First-principles data

- R3m GeTe (11-20) with a Pnma YF3 (010) overlayer: r2SCAN+rVV10 interface separation energy 0.23 J/m2, shortest interfacial contact distance 2.95 Å, dipole-induced potential shift at the interface 0.05 eV
- R-3 ZnSnF6 (01-12) with a P63/mmc Ho (10-10) overlayer: r2SCAN+rVV10 (remark: this method failed a lab check: work of separation) interface separation energy 7.63 J/m2
- Fm-3m ZrO2 (111) with a Fm-3m LaTe (100) overlayer: r2SCAN+rVV10 (remark: this method failed a lab check: work of separation) interface separation energy 0.78 J/m2
- P63/mmc Lu (10-10) with a P21/m ZrTe3 (001) overlayer: r2SCAN+rVV10 interface separation energy 2.13 J/m2, shortest interfacial contact distance 2.87 Å, contact potential difference (CPD) 1.44 eV